The reaction Hf-O + NH3 → Hf-NH2 + H-O of one molecule with one Hf-O bond in a-HfAl₂O₅ (at one 3.89 Å bond picked for a low transition state, with the attacked Hf bonded to 6 O, and the leaving O to 1 Al and 2 Hf at angles of 64°, 67° and 134° to the bond) was studied in rev-vdW-DF2 on r2SCAN+rVV10 geometries (remark: the same calculation in r2SCAN+rVV10 missed its lab check on reaction energies; a learned potential made the glass; other bonds change too; the search is unsure in glasses with a metal; the attacked bond doesn't fully break; counted from a lower form of the glass), where its reaction energy (from the free gas and the empty glass, negative if favourable) equals -0.26 eV.

Within RPBE//r2SCAN+rVV10, the etch step (*Ge)SiCl3 + *Si-Cl → *Ge-*Si + SiCl4(g), where the two that stay were already bonded before the step (SiCl4 leaving, with a neighbour's Cl; once the site has reacted with 2 Cl2; Ge in place of two of the site's Si neighbours) on Si(100)-(2×1) passivated with one Cl per dimer atom (two per dimer) (1.18 nm² cell) (remark: not checked against measurements; includes the strain of a crowded layer; the atom is taken from another neighbour than the equation's) is found to have a reaction energy (to the separated products, at the best site found) of -3.87 eV.

Within rev-vdW-DF2, the reaction AlH(Cp)* → AlH* + (Cp)* on Al-terminated NiAl(100) (remark: this method puts whole depositions too far uphill; an adsorbate's ring lies on the surface, and has nearly left its metal) is found to have a reaction energy (each species adsorbed separately) of -0.63 eV.

the reaction Rh(MeCp)(chd)* + H* → Rh(chd)* + MeCpH* on Rh(211) (MeCpH: 1-methylcyclopentadiene, chd: 1,3-cyclohexadiene) was studied in RPBE//rev-vdW-DF2 (remark: this method puts whole depositions too far uphill; an adsorbate's ring lies on the surface, and has nearly left its metal), where its reaction energy (each species adsorbed separately) equals -2.14 eV.

the reaction Ru(Me-amd)2(CO)2* → Ru(Me-amd)(CO)2* + Me-amd* on Ru(10-15) precovered with 23.6 B per nm² (1.69 nm² cell, Me-amd: N,N'-dimethylacetamidinate) was studied in rev-vdW-DF2 (remark: this method puts whole depositions too far uphill; the search may have missed a lower arrangement of the layer), where its reaction energy (each species adsorbed separately) equals -4.32 eV.

Within rev-vdW-DF2 on r2SCAN+rVV10 geometries, the reaction W-O + H2S → W-SH + H-O of one molecule with one W-O bond in a-WO₃ (at one 1.93 Å bond picked as typical, with the attacked W bonded to 6 O, and the leaving O to 2 W at an angle of 109° to the bond) (remark: the same calculation in r2SCAN+rVV10 missed its lab check on reaction energies; a learned potential made the glass; its cells are open ones, with large voids; the search is unsure in glasses with a metal; the attacked bond doesn't fully break) is found to have a reaction energy (from the free gas and the empty glass, negative if favourable) of 0.09 eV.

the dissociation of adsorbed CH₃CHCH₂ into adsorbed CH₂CHCH₂ and H on Al(CH₃)-precovered Al/Rh-terminated RhAl(110) (5.9 Al(CH₃)/nm²) (1.01 nm² cell) was studied in rev-vdW-DF2 (remark: not checked against measurements; the surface itself rearranges; an adsorbed state may be short-lived), where its reaction energy (each species adsorbed separately) equals 1.22 eV.

the reaction SiCl₃OCH(CH₂N(CH₃)₂)(CH₃)* → SiCl₂OCH(CH₂N(CH₃)₂)(CH₃)* + Cl* on Ni/Si-terminated NiSi(010) (axes b < a < c) was studied in optB88-vdW//rev-vdW-DF2 (remark: not checked against measurements; the surface itself rearranges), where its reaction energy (each species adsorbed separately) equals -1.27 eV.

The reaction O-Mg(C5H5)* + N2H4 → O-Mg(NHNH2)* + CpH (co-reactant's ligand exchange; following O-H* + MgCp2 → O-Mg(C5H5)* + CpH; the grafted Mg is bonded to one O and one OH of the surface) on α-cristobalite SiO₂(101) with a single-silanol density of 4.9 nm⁻² (1.63 nm² cell) was studied in HSE06-D3(BJ)//r2SCAN+rVV10 with a ωB97M-V cluster correction (remark: not checked against measurements; other bonds change too), where its reaction energy (from the separated reactants to the separated products) equals 0.19 eV, its reaction energy (from the separated reactants to the adsorbed products, before desorption) equals -0.53 eV and its desorption energy of the gaseous product equals 0.73 eV.

the surface reaction AlH(CH₃)₂(a) → AlH(CH₃)(a) + CH₃(a) on Al-terminated Al₃Ti(110) with Cl preadsorbed at 10.0 atoms nm⁻² (1.4 nm² cell) was studied in rev-vdW-DF2 (remark: this method puts whole depositions too far uphill; the surface itself rearranges; an adsorbed state may be short-lived; the layer rearranges into a lower form than its reference; the layer has a lower arrangement that the search missed; may include a further rebuilding of the surface), where its reaction energy (each species adsorbed separately) equals 0.97 eV.

the decomposition of surface-bound MoO₂I to surface-bound MoOI and oxygen adatom on Mo(111) was studied in optB88-vdW//rev-vdW-DF2 (remark: this method puts whole depositions too far uphill; a pose with a barely broken bond is lower), where its reaction energy (each species adsorbed separately) equals 0.15 eV.

The reaction AlMe3 → AlMe2* + Me* (dissociative adsorption) on bare RuO₂(110) surface (1.18 nm² cell) was studied in r2SCAN+rVV10 (remark: not checked against measurements; r2SCAN+rVV10's magnetism here may be an artefact), where its reaction energy (from the separated reactants to the product) equals -2.77 eV and its reaction energy (from the separated reactants to the product, at the best site found) equals -4.22 eV.

The ligand transfer F* + SiCl2(CH3)2 → Cl* + SiFCl(CH3)2, which hands Cl to the added Ga atom (originally bonded to 6 F) on GaF₃ (01-12) with one GaF₃ unit added (2.01 nm² cell) was studied in RPBE//r2SCAN+rVV10 (remark: not checked against measurements; the product has a lower form), where its reaction energy (from the separated reactants to the separated products) equals -0.40 eV.

Within rev-vdW-DF2 on r2SCAN+rVV10 geometries, the reaction Si-O + HCl → Si-Cl + H-O of one molecule with one Si-O bond in amorphous Zn2SiO4 (at one 1.66 Å bond picked for a low transition state and for a low product, with the attacked Si bonded to 4 O, and the leaving O to 1 Si and 2 Zn at angles of 125° and 130° to the bond) (remark: the same calculation in r2SCAN+rVV10 missed its lab check on reaction energies; a learned potential made the glass; other bonds change too; the search is unsure in glasses with a metal; the molecule splits at another bond first) is found to have a reaction energy (from the free gas and the empty glass, negative if favourable) of -0.28 eV.

Within PBE0-D3(BJ) on r2SCAN+rVV10 geometries, the reaction Hf-O + HF → Hf-F + H-O of one molecule with one Hf-O bond in a-La₂Hf₂O₇ (at one 2.3 Å bond picked as typical, with the attacked Hf bonded to 7 O, and the leaving O to 3 Hf and 2 La at angles of 80°, 93°, 99° and 159° to the bond) (remark: the same calculation in r2SCAN+rVV10 missed its lab check on reaction energies; a learned potential made the glass; other bonds change too; the search is unsure in glasses with a metal; the molecule falls apart with no barrier; the attacked bond doesn't fully break) is found to have a reaction energy (from the free gas and the empty glass, negative if favourable) of -0.05 eV.

Within optB88-vdW//rev-vdW-DF2, the reaction Zr(MeCp)2* → Zr(cyclo[C(CH2)CHCHCHCH])(MeCp)* + H* on Si-terminated ZrSi2(021) (axes c < a < b) (remark: this method puts whole depositions too far uphill) is found to have a reaction energy (each species adsorbed separately) of -0.27 eV.